First-principles data

| Compound | Space group | Case | Theory | Remark | Result |
|---|---|---|---|---|---|
| InGaZnO4 in a low-density amorphous state at 4.75 g/cm³ | - | hydroxyl's O at interstitial H (charge -1; with two electrons trapped on metals) | HSE06 ΔSCF on r²SCAN geometries | a learned potential made the glass; some sites may ionize in a larger cell; some sites include a lasting rearrangement of the glass; most sites are probably less stable than at charge +1 | 1σ spread of the O 1s core-level binding-energy shift over 32 sites 0.55 eV |
| O_i defect in amorphous Ga-Zn oxide, cation ratio Ga:Zn = 5:1 | - | at a site where it rests at charge 0 as a peroxide ion, with O bonded to Ga at 1.87 Å, and O bonded to Ga at 1.87 Å, Ga at 2.11 Å, Fermi level at the conduction band minimum, against ½O2 | DFT (r2SCAN) | a learned potential made the glass; not checked against measurements, and a related check on crystals missed; one site in one model; includes a lasting rearrangement of the glass | formation energy in charge state -2 -2.23 eV |
| Al(CH3)2Cl2* + NiCl* → Al(CH3)Cl2* + Ni(CH3)Cl* on NiAl(110) (Al/Ni termination) | - | - | optB88-vdW//rev-vdW-DF2 | the same calculation in rev-vdW-DF2 missed its lab check; only an estimate, as no saddle converged | transition-state energy relative to the separately adsorbed reactants 0.91 eV |
| initially bare (-111) surface of monoclinic HfO2 with sulfur replacing 0.8 oxygen atoms per square nanometer | - | cell area 1.31 nm² | r²SCAN+rVV10 | - | Bader charge state (average net charge) of newly added S attached to 3 Hf -1.23 e; average S-Hf distance for added S with 3 bonded Hf neighbors 2.615 Å |
| interstitial Pt in amorphous Ta36Si14N50 | - | relaxed from the largest voids, site-averaged | DFT (r2SCAN) | not checked against measurements; a learned potential made the glass; the glass settled further at some sites | solution energy referenced to bulk Pt 0.20 eV |
| reaction Ru(acac)3* → Ru(CH3C(O)CHC(CH2)O)(acac)2* + H* on Ru(0001) precovered with 5.0 H per nm² | - | 1.59 nm² cell, acac: acetylacetonate | rev-vdW-DF2 | this method missed its lab check on clean surfaces' barriers; the search may have missed a lower arrangement of the layer | E_a from the adsorbed reactant 0.12 eV; transition-state energy relative to that on the clean surface, both referenced to the gas phase 0.24 eV |
| amorphous In-Ga oxide (In:Ga = 1:2) | - | Ga atom (bonded to 6 O at 1.86 to 2.20 Å), defect-free, quenched sample 1 | DFT (r2SCAN) | such values missed their lab check; a learned potential made the glass | ⁷¹Ga quadrupole coupling constant (C_Q) 29.0 MHz; quadrupolar asymmetry parameter η_Q 0.13 |
| TiNiSi-type RuScSi | - | - | DFT (r2SCAN) | not checked against measurements | ρλ along the a axis at constant λ 24.1 ×10⁻¹⁶ Ω m²; product of bulk resistivity and electron mean free path for current along b, with constant mean free path 9.76 ×10⁻¹⁶ Ω m²; (ρ₀λ)_c, constant mean free path 13.0 ×10⁻¹⁶ Ω m²; ρλ averaged over directions at constant λ 13.6 ×10⁻¹⁶ Ω m² |
| a-InGaZnO (In:Ga:Zn = 1:4:1) | - | Ga atom (bonded to 4 O at 1.84 to 1.89 Å) (the higher in coupling of 2 such), defect-free, melt-quenched sample 2 | r²SCAN with semicore states | such values missed their lab check; a learned potential made the glass | ⁷¹Ga quadrupole coupling constant (C_Q) -17.3 MHz |
| H_i defect in amorphous In-Ga oxide, cation ratio In:Ga = 2:1 | - | E_F at CBM, ½H2 as reference state, 180-atom structure no. 8 | HSE06 (relaxed in HSE06) | a learned potential made the glass; not checked against measurements | defect formation energy at the lowest-energy site, q = +1 -1.29 eV; formation energy E_f at the most favorable site for charge -1, with the -1 state restricted to the hydride 1.18 eV |
| AlRu | Pm-3m, cubic | under (001)[100] shear, all other stress components relaxed | DFT-PBEsol | not checked against measurements; in r2SCAN an instability sets in before the peak | engineering shear strain γ_m corresponding to the stress maximum 28.9 % |
| Al2O3 | - | PKA on the Al sublattice, structure: corundum, PKA coordination: 6 O, cell: 190 atoms, temperature: 0 K, recoil angle to a bond axis: ~3° (away from that neighbor), angle from head-on to a bonded neighbor: 14°, angle to c axis: 61°, impact parameter: 0.5 Å (O atom 1.9 Å ahead), recoil energy: 29.7 eV, one trajectory | DFT (r2SCAN) | not checked against measurements | maximum potential energy along the trajectory relative to the perfect crystal 23.86 eV |
| unfunctionalized Cu2O(111) | - | ordered monolayer of the phosphonic acid C11H26NO3P (R-PO(OH)2 → RPO3H* + H*, R = 11-aminoundecyl, H* on a surface anion), 4.84 molecules/nm², 3 per cell | optB88-vdW on rev-vdW-DF2 geometries | not checked against measurements; a non-stoichiometric surface may be more stable; not every molecule is bonded to the surface; protons moved, so the layer isn't quite the equation's product; includes a rearrangement of the surface | reaction energy per molecule relative to the uncoated surface and gas-phase molecules (negative = favorable) -3.41 eV |
| bulk-phase Ir | Fm-3m | etch reaction Ir(s) + 2 HCl(g) + PMe3(g) → IrCl2(PMe3)(g) + H2(g) | r²SCAN+rVV10 | - | overall energy of reaction per atom etched 0.67 eV |
| beta-Si3N4 | P63/m | vacancy of N next to interstitial H, charge +1, spin 1/2, on the N site with 3 Si at a mean 1.73 Å, about Cs symmetry, nucleus: Si with 1 H at 1.54 Å and 3 N at 1.70 to 1.71 Å, 3.38 Å from the atom with the most spin | hybrid DFT (HSE06) | this charge is never the stable one; the isotropic part lacks core polarization | ²⁹Si isotropic hyperfine coupling constant -251 MHz; anisotropic part b of the silicon-29 hyperfine interaction (where A∥ = a + 2b) -23.4 MHz |
| a-InGaZnO (In:Ga:Zn = 10:1:1) | - | O atom (neighbours Ga at 1.88 Å (which has 4 O), In at 2.14 Å (5 O), In at 2.40 Å (6 O)), defect-free, melt-quenched sample 4, broadened by 1 eV, energy scale aligned to the experimental peak of ZnO | r²SCAN with a full core hole | not checked against measurements; a learned potential made the glass | O K-edge XAS cross section at the maximum of the sole peak 1.17 Mb |
| reaction Ti(N(CH3)2)3(Cp)* → Ti(CH3NCH2)(N(CH3)2)2(Cp)* + H* on Al-terminated γ-TiAl(110) | - | - | rev-vdW-DF2 | this method missed its lab check | E_a from the adsorbed reactant 1.04 eV; apparent activation barrier, referenced to the gas-phase reactant -0.01 eV |
| isolated system of one neutral chlorine atom and one neutral mercury atom | - | lowest electronic state found, head-on collision, vs. center-of-mass energy | scalar-relativistic MP2 | not checked against measurements | minimum approach distance at an energy of 1 eV 1.925 Å; minimum approach distance at an energy of 3 eV 1.808 Å; minimum approach distance at an energy of 10 eV 1.606 Å; minimum approach distance at an energy of 30 eV 1.371 Å; minimum approach distance at an energy of 100 eV 1.091 Å; minimum approach distance at an energy of 300 eV 0.852 Å |
| Co on the Si site at the (110) twin boundary in MnP-type NiSi | - | X_Si substitutional at the GB, distance to GB plane 0.3 Å, one X atom per 0.68 nm² | DFT (r2SCAN) | not checked against measurements; the solute relaxes over 1 Å off that site | segregation energy E_seg (zero: solute substituting in bulk NiSi, negative: bound) -0.29 eV |
| amorphous In-Ga-Zn oxide (In:Ga:Zn = 1:2:1) | - | O atom (neighbours Zn at 1.96 Å (which has 4 O), In at 2.10 Å (5 O), Ga at 2.14 Å (5 O), In at 2.16 Å (6 O)), defect-free, quenched sample 2, 1 eV broadening, energy scale calibrated to ZnO's measured peak | r²SCAN with half a core hole | not checked against measurements; a learned potential made the glass | O K-edge σ_abs at peak 1 of 2 1.04 Mb; cross section at the 2nd of 2 maxima in the O K-edge NEXAFS 1.05 Mb |
| GeO2/Ge(111) | - | Ge atom (bonded to 4 O at 1.74 to 1.77 Å; 5.0 Å into the amorphous GeO2 from the interface) in a stack | hybrid DFT (HSE06) | one small model of the interface | IAO partial charge on Ge in the ground state 1.67 e |
| Ruddlesden-Popper Sr4Ti3O10 with 4 Sr replaced by Ca per 2 formula units | - | lowest arrangement found, stress-free, space group Aea2, the ideal Ruddlesden-Popper cell's axes a ≤ b, single domain at 0 K and fixed strain | r²SCAN+rVV10 with PBEsol's Born charges and ε∞ | this method missed its lab check; the Ruddlesden-Popper cell can't hold tilts that may lower it; the cell is polar, so this may be a frozen ferroelectric's response | Tr(ε_static)/3 110; static ε_r (E ∥ a) 145; static dielectric constant along b 145; c-axis static κ 38.1 |
| [Al(H2O)6]³⁺(aq) + C3H6NO3⁻(aq) ⇌ [Al(C3H6NO3)(H2O)4]²⁺(aq) + 2 H2O | - | ligand, in any protonation state: L-serinate | ωB97M-V/C-PCM//B3LYP-D4 with no outer waters | the same calculation in ωB97M-V/SMD missed its lab check | decadic logarithm of the complexation constant at 25 °C 27.3 |
| elementary step TaCl3* + * → TaCl2* + Cl* on Al3Ta(110) with Al termination | - | - | rev-vdW-DF2 | this method puts whole depositions too far uphill | reaction energy relative to isolated adsorbed species, without coadsorbate interactions 0.03 eV |
| methylated a-SiO2 (SiOCH model) with 2.8 Si-CH3 and 1.4 OH per nm² | - | reaction O-H* + HfCp(OMe)3 → O-Hf(C5H5)(OMe)2* + MeOH (HfCp(OMe)3 = (cyclopentadienyl)trimethoxohafnium), supercell area of 1.45 nm² | rev-vdW-DF2//r²SCAN+rVV10 | r2SCAN+rVV10 missed its lab check on barriers; one patch of a glass that a learned potential made; the slab may have a lower form | activation barrier from the adsorbed state 0.25 eV; transition-state energy relative to the separated reactants -0.67 eV |
| anatase TiO2 co-doped with 1 Al substituting for Ti and 1 interstitial H per 16 formula units | - | relaxed to zero stress, lowest-energy configuration sampled, SG P1, axes as in ideal anatase, a ≤ b | PBEsol on r²SCAN+rVV10 geometries | not checked against measurements | mean Born dynamical charge of titanium in the a direction 6.45 e; average Born dynamical charge of Ti along b 6.33 e; site-averaged BEC of Ti along c 5.55 e; mean Born dynamical charge of aluminum in the a direction 3.71 e; average Born dynamical charge of Al along b 3.40 e; site-averaged BEC of Al along c 3.62 e |
| one Ir atom on free-standing monolayer 1T-PtSe2 with two Se vacancies, one in each face and as close as they can be | - | - | rev-vdW-DF2 on r²SCAN+rVV10 geometries | not checked against measurements; leaving the opening costs more | energy barrier for passing through the monolayer from the landing site 1.03 eV |
| F–Si(100)(2×1) with one Si–F bond per dimer atom | - | surface Si atom (bonded to F and 3 Si, and to N of the adsorbate; 1.2 Å below the adsorbate-free surface's top heavy atom) beside intact adsorbed pyridine, at a coverage of 0.85/nm² | r²SCAN ΔSCF on r²SCAN+rVV10 geometries | at best metastable, as a reacted form is lower | Si 2p3/2 core ionization energy (relative to the vacuum level of the surface with no adsorbate, calibrated using one experimental peak) 107.00 eV; Si 2p3/2 relative binding energy (substrate line set to zero) 1.46 eV; initial-state component of the Si 2p3/2 binding energy shift with respect to the substrate line 1.11 eV; final-state contribution to the Si 2p3/2 core-level shift relative to the substrate peak 0.35 eV |
| decomposition of adsorbed CHCO to adsorbed CH and adsorbed CO on the Mo(321) surface | - | - | rev-vdW-DF2 | the saddle has no imaginary mode on a rigid slab | carbon–carbon distance in the transition structure (bond being broken) 2.42 Å; q_Bader(ads) at the TS -1.74 e; zero-point energy correction to the forward activation energy -0.07 eV |
| a-Ga2O3 | - | Ga atom (bonded to 4 O; 3.69 Å from the defect) (the lower in coupling of 2 such) at an O vacancy holding two H (charge +2; as one H on metal and a hydroxyl; the missing O was bonded to 4 Ga; nearest metals Ga at 1.8 Å, Ga at 2.1 Å, Ga at 2.2 Å, Ga at 2.4 Å and Ga at 3.3 Å) | LAK on r²SCAN geometries | such values missed their lab check; a learned potential made the glass | ⁷¹Ga quadrupole coupling constant (C_Q) -19.0 MHz |
| nitrogen substituting for oxygen in amorphous indium gallium zinc oxide (In:Ga:Zn = 1:1:4) | - | for E_F at the conduction band minimum and ½N2 and ½O2 reservoirs, at the oxygen site formerly bound to zinc at 1.90 and 1.91 Å and indium at 2.07 Å | hybrid DFT (HSE06) | a learned potential made the glass; not checked against measurements, and a related check on crystals missed; a single hole may be bound too weakly; one site in one model; may include the glass's own relaxation | formation energy in charge state 0 4.44 eV |
| hydroxylated monoclinic ZrO2(-111), with 4.5 bridging OH per nm² | - | tricarbonyl(trimethylenemethane)ruthenium adsorbed, 1.33 nm² cell | transition-state theory on rev-vdW-DF2//r²SCAN+rVV10 | not checked against measurements | Arrhenius activation energy for molecular desorption (250 °C) 0.47 eV; log10 of the rate coefficient for molecular desorption in s⁻¹ at 150 °C 11.8; log10 of the rate coefficient for molecular desorption in s⁻¹ at 250 °C 12.9 |